Simulation summary

TiVAl (space group I4mm) / GGA-PBEsol / formation energy -0.17 eV/atom
Cu2HPTe4 (space group P1) / GGA-PBEsol / formation energy 0.10 eV/atom
Hf3Ru2Ni (space group I4/mmm), I4/mmm-type order, 67% pairs of dissimilar atoms / vdW-DF-C09 (remark: doubtful: it includes the strain energy of another functional's geometry) / formation energy -0.63 eV/atom
La3RuIn (space group Fmmm) / GGA-PBEsol / formation energy -0.34 eV/atom
C18H10Cl2O2Se2 (space group P21/c) / r²SCAN+D4 / formation energy -0.12 eV/atom
Na2BaPb2Te4 (space group C2/m) / AM05 (remark: doubtful: it includes the strain energy of another functional's geometry) / formation energy -0.79 eV/atom
Ta3W3Ru2 (space group Immm) / r²SCAN+rVV10 (remark: doubtful: it includes the strain energy of another functional's geometry) / formation energy -0.04 eV/atom
Ge3Si4 (space group R-3m) / OFR2 (remark: doubtful: it includes the strain energy of another functional's geometry) / formation energy 0.41 eV/atom
TiSiP (space group P4/nmm) / SevenNet-l3i5 (machine-learned potential) / formation energy -0.77 eV/atom
LiInPb2O6 (space group P-31m) / MACE-MPA-0 (machine-learned potential) / formation energy -1.26 eV/atom
Ba2Ca2Hg2AsPBi2 (space group Cm) / SOGGA / formation energy -0.80 eV/atom
Pt3Zn4 (space group R-3m) / OFR2 / formation energy -0.46 eV/atom
MgPt4Zn3 (space group I4/mmm) / PET-OMAD-S (machine-learned potential) / formation energy -0.64 eV/atom
Ge3SeS5 (space group R3) / r²SCAN+D3(BJ) / formation energy -0.32 eV/atom
TiMoCN (space group P4/mmm) / optB88-vdW / formation energy -0.91 eV/atom
InSbO2 (space group R-3m) / SevenNet-l3i5 (machine-learned potential) / formation energy -1.24 eV/atom
BeAg2GeTe3S (space group P1) / r²SCAN / formation energy -0.26 eV/atom
NbSSe (space group P3m1) / HSE06+D3(BJ) (remark: doubtful: it includes the strain energy of another functional's geometry) / formation energy -1.09 eV/atom
NbPd4Au3 (space group I4/mmm) / r²SCAN / formation energy -0.26 eV/atom
InGaTe3 (space group R3m) / r²SCAN+D3(BJ) / formation energy -0.28 eV/atom
Pb4STe3 (space group R-3m), R3m-type order, 12% pairs of dissimilar atoms / GGA-PBEsol / formation energy -0.40 eV/atom
NbMo2SiN2 (space group P4mm) / vdW-DF-cx (remark: doubtful: it includes the strain energy of another functional's geometry) / formation energy -0.45 eV/atom
tetragonal tungsten trioxide (space group P4/nmm) / TPSS / formation energy -2.07 eV/atom; vs measured: WO3 (P21/c): formation enthalpy -201.45 kcal/mol (298 K, yellow form)
Sr2LiAuIn4 (space group Amm2) / PET-OMat-S (machine-learned potential) / formation energy -0.45 eV/atom
CeCu2BiO2Se2 (space group P4mm) / GGA-PBEsol / formation energy -1.29 eV/atom
Mo2RhNi5 (space group Amm2) / GGA-PBEsol / formation energy -0.10 eV/atom
sodium thioarsenate (Na3AsS4) (space group I-42m) / r²SCAN / formation energy -0.87 eV/atom
SrAgCl6 (space group R-3m) / LAK (remark: doubtful: it includes the strain energy of another functional's geometry) / formation energy -1.19 eV/atom
PbSnSTe (space group P21/m) / GGA-PBEsol / formation energy -0.40 eV/atom
Au2InBi (space group P4/mmm) / GGA-PBEsol / formation energy -0.05 eV/atom
BaPt2Si (space group P63/mmc) / r²SCAN / formation energy -0.87 eV/atom
C14H14Cl2N2OZn (space group P-1) / r²SCAN+D3(BJ) / formation energy -0.25 eV/atom